Computed values

At the LAK on r2SCAN geometries level, an O atom (bonded to 3 In and 1 Zn; 3.19 Å from the defect) at interstitial H (charge +1; as a hydroxyl; nearest metals In at 2.8 Å, In at 2.8 Å, Ga at 2.8 Å, In at 2.9 Å and Ga at 2.9 Å) in InGaZnO4 in a low-density amorphous state at 4.75 g/cm³ (remark: such values missed their lab check; a learned potential made the glass) shows a ¹⁷O quadrupolar coupling constant C_Q of 2.38 MHz.